* Sc2InGaN4 in P2/m: PBEsol formation energy -0.96 eV/atom
* CsVOBr2Cl2 in C2: PBEsol formation energy -1.59 eV/atom
* hexagonal Ta₂CdC in P6₃/mmc: rev-vdW-DF2 formation energy -0.38 eV/atom
* NbV2SiC4 in P3m1: HSE06 formation energy 0.02 eV/atom
* orthorhombic InGaPBi in P222₁: HSE06 (remark: doubtful: it includes the strain energy of another functional's geometry) formation energy -0.11 eV/atom
* rhombohedral Ag₂TeI₆ in R-3: HSE06+D3(BJ) formation energy -0.51 eV/atom
* LaScC in Pmmn: PET-OMat-S (machine-learned potential) formation energy -0.32 eV/atom
* monoclinic ordered Li₀.₂K₀.₄Rb₀.₄F in C2/m: AM05 (remark: doubtful: it includes the strain energy of another functional's geometry) formation energy -2.58 eV/atom